{"formula": "clean W(110) vs. a-Si3N4 bearing 4.3 NH2/nm² and 4.3 NH/nm²", "case": "initial uptake of MoCl5 after the inhibitor 1,2,4-triazole (100 Pa; a full layer wherever it stays), gas-phase precursor at a pressure of 10 Pa", "xc": "transition-state theory on rev-vdW-DF2//r2SCAN+rVV10 (no better than guessing on published processes)", "remark": "this method missed its lab check on sticking probabilities; first steps on ideal surfaces, not a film's selectivity; one patch of a glass that a learned potential made; the slab has a lower form; this approach missed its lab check on selectivity; uptake on Si3N4 may be too high; uptake on W(110) may be too high", "log10[uptake rate on W(110) / uptake rate on Si3N4] at 250 °C": 0.0, "log10[uptake rate on W(110) / uptake rate on Si3N4] at 400 °C": 0.5}